With binary-encounter-Bethe (BEB) theory on Hartree-Fock orbitals with an ωB97M-V threshold, we obtain for gaseous Si(NEt2)2 (name: bis(diethylamido)silicon) (remark: not checked against measurements) a σ_ion (total, electron impact, 8 eV) of 0.145 Å², a σ_ion (total, electron impact, 10 eV) of 0.832 Å², a σ_ion (total, electron impact, 12 eV) of 1.86 Å², a σ_ion (total, electron impact, 15 eV) of 4.13 Å², a σ_ion (total, electron impact, 20 eV) of 10.2 Å² and a σ_ion (total, electron impact, 30 eV) of 19.4 Å². Calculations on the gas-phase dissociative ionization e⁻ + (SiH3)2O → SiH3 + SiH3O⁺ (rearranged) + 2 e⁻ with ωB97M-V//ωB97X-D3(BJ) (remark: not checked against measurements) yield an Eth (thermochemical, 0 K) of 11.61 eV. Calculations on Re on Al's site in alpha-Al2O3 in R-3c with G0W0@r2SCAN + r2SCAN relaxation energies (remark: spin-orbit coupling matters here, and is left out; less sure for a partly filled d or f shell; an unsure finite-size correction; the carriers may be the host's own; a charge may not be stable; the host's gap may be too narrow; not converged with the cell's size; not checked against measurements) yield a charge-state transition level (+3/+4) referenced to the VBM of 1.13 eV. With binary-encounter-Bethe (BEB) theory on Hartree-Fock orbitals with an ωB97M-V threshold, we obtain for gaseous SiMe2(tBu) (name: (tert-butyl)dimethylsilicon) (remark: not checked against measurements) a Maxwellian-averaged ionization rate coefficient at an electron temperature of 2 eV of 8.8e-16 m³/s, a Maxwellian-averaged ionization rate coefficient at an electron temperature of 3 eV of 5.1e-15 m³/s, a Maxwellian-averaged ionization rate coefficient at an electron temperature of 5 eV of 2.8e-14 m³/s and a Maxwellian-averaged ionization rate coefficient at an electron temperature of 10 eV of 1.4e-13 m³/s. Calculations on NH2 adsorbed on Hf/N-terminated HfN(100) (slab area 1.03 × 10⁻¹⁴ cm² per cell) with rev-vdW-DF2 (remark: not checked against measurements; lies above a mixture of thinner and denser layers in rev-vdW-DF2; the program warned about an electronic state) yield a mean energy of formation per adsorbate from NH3(g) and H2(g) at 3.9 per nm² of -1.21 eV and a mean energy of formation per adsorbate from NH3(g) and H2(g) at 5.8 per nm² of -1.23 eV. With DFT (PBEsol), we obtain for the band of the antisymmetric Si-H stretch of SiH2 bonded to Cl and Si (one mode per cell) at the reacting site after the step SiH2Cl2(g) → SiH2Cl* + Cl* (at the two atoms of one dimer (bare Si and bare Si)) on Si(001)-2×1 with all other surface sites capped by H (computational cell 2.4 nm² in area) (remark: not checked against measurements; the product may have lower forms; rough, from few k-points) an infrared intensity per cell, sum of the two in-plane polarizations of 79 km/mol. Calculations on the gas-phase reaction Ti(NiPr2)4 → TiH(NiPr2)3 + iPrN=CMe2 with transition-state theory on PBE0-D3(BJ) (remark: not checked against measurements) yield a base-10 logarithm of the high-pressure limiting rate constant (in s⁻¹) at 200 °C of -7.7, a base-10 logarithm of the high-pressure limiting rate constant (in s⁻¹) at 300 °C of -3.9 and a base-10 logarithm of the high-pressure limiting rate constant (in s⁻¹) at 400 °C of -1.3. With r2SCAN with a full core hole, we obtain for an O atom (neighbours Zn at 1.92 Å (which has 4 O), Zn at 1.96 Å (4 O), In at 2.27 Å (5 O), In at 2.27 Å (6 O); 2.49 Å from the defect) at an O vacancy (charge +2; the missing O was bonded to 2 In and 1 Zn; nearest metals In at 2.2 Å, Zn at 2.5 Å, Ga at 2.9 Å, In at 3.4 Å and Zn at 3.5 Å) in amorphous InGaZnO4 generated with a cooling rate of 3 K/ps (spectral broadening 1 eV, measured ZnO peak used as the energy calibration standard) (remark: such values missed their lab check; a learned potential made the glass) an O K-edge absorption threshold (taken at a cross-section of 0.25 Mb) of 531.46 eV, an E_centroid (O K-edge XAS, 528–548 eV) of 538.58 eV, a photon energy of the 1st of 4 absorption maxima at the oxygen K edge of 532.3 eV, an E_peak (O K-edge XAS, 2nd of 4 peaks) of 535.0 eV, a photon energy at the 3rd of 4 O K-edge absorption maxima of 539.0 eV and a 4th peak energy in O K-XANES (of 4 peaks) of 542.2 eV. With hybrid DFT (HSE06), we obtain for substitutional Os on the Zr site in monoclinic ZrO2 (net spin moment: 3 μB for charge +1, 2 μB for charge 0) an offset ΔQ of the potential energy curve minima for charge states +1 and 0 of 1.42 amu^½ Å and a maximum atomic displacement between charge states +1 and 0 of 0.13 angstrom. Calculations on a free-standing rock-salt (Fm-3m) MgO(110) slab with 10 cation layers (both in-plane lattice parameters strained by -2%, bare faces) with r2SCAN+rVV10 (remark: the same calculation in HSE06 missed its lab check; the k-mesh can miss a band edge) yield a bulk-referenced ionization potential (average of the two surfaces) of 5.66 eV. With rev-vdW-DF2//r2SCAN+rVV10, we obtain for the reaction HfCl4 → HfCl3* + Cl* at a full inhibitor layer of aniline (bound by aniline → C6H6N* + H*; 1.4 per nm²), less one molecule per cell, on dehydrated a-SiO2 (1.4 free OH nm⁻², strained and exposed Si) (1.45 nm² of surface per supercell) (remark: not checked against measurements; one patch of a glass that a learned potential made; the slab has a lower form) a transition-state energy relative to the separated reactants of -0.47 eV, an activation barrier relative to the adsorbed state of 0.75 eV, a ΔETS, inhibited minus uninhibited surface, each at its best site of 0.13 eV and an energy of the adsorbed products relative to the separated reactants of -2.82 eV. Calculations on the reaction Si-O + HF → Si-F + H-O of one molecule with one Si-O bond in Si4O5N2 (amorphous) (bond with min. ETS among those tested) with PBE0-D3(BJ) on r2SCAN+rVV10 geometries (remark: barely checked against measurements; a learned potential made the glass; probably about 0.2 eV too low, to judge by coupled cluster on molecules) yield an E_act with respect to the molecule's most favorable state next to the bond of 0.71 eV.